formula	functional	remark	k<sub>ex</sub> per path, adatom ↔ surface atom (T = 25 °C) [s⁻¹]	k<sub>ex</sub> per path, adatom ↔ surface atom (T = 100 °C) [s⁻¹]	k<sub>ex</sub> per path, adatom ↔ surface atom (T = 250 °C) [s⁻¹]	k<sub>ex</sub> per path, adatom ↔ surface atom (T = 400 °C) [s⁻¹]
isolated W adatom on strained Au(111) (in-plane ε<sub>xx</sub> = ε<sub>yy</sub> = −3%)	transition-state theory on r2SCAN+rVV10	not checked against measurements; a lower site may have been missed; the adatom is metastable, as it's lower once it enters or rearranges the surface; the prefactor is assumed, and may be tenfold off	4.8e+06	6.3e+07	1.2e+09	6.1e+09
a single W adatom on Mo(110) with Cr in a quarter of its top layer	transition-state theory on r2SCAN+rVV10 with PBEsol's prefactor	not checked against measurements; the added element's arrangement is assumed; the prefactor is assumed, and may be tenfold off	5.4e-24	7.4e-17	1e-08	0.00032
isolated Cu adatom on Fe(100)	transition-state theory on RPBE	the same calculation in r2SCAN+rVV10 missed its lab check on barriers; the prefactor is assumed, and may be tenfold off	43	6400	1.9e+06	4.5e+07
isolated Ir adatom on strained Al(111) (in-plane ε<sub>xx</sub> = ε<sub>yy</sub> = −3%)	transition-state theory on PBEsol	not checked against measurements; the prefactor is assumed, and may be tenfold off	9700	710000	1e+08	1.8e+09
isolated Mn adatom on Ag(110)	transition-state theory on PBEsol with r2SCAN+rVV10's prefactor	the same calculation in r2SCAN+rVV10 missed its lab check on barriers; the prefactor is assumed, and may be tenfold off	9.3e+08	4.3e+09	2.4e+10	6.4e+10
isolated Re adatom on Rh(100)	transition-state theory on PBEsol with r2SCAN+rVV10's prefactor	the same calculation in r2SCAN+rVV10 missed its lab check on barriers; the adatom is metastable, as it's lower once it enters or rearranges the surface; the prefactor is assumed, and may be tenfold off	68	9300	2.6e+06	5.8e+07
single Co adatom on 1 ML pseudomorphic Cu/Ir(111)	transition-state theory on r2SCAN+rVV10	not checked against measurements; the added element's arrangement is assumed; the prefactor is assumed, and may be tenfold off	17000	750000	5.6e+07	6.1e+08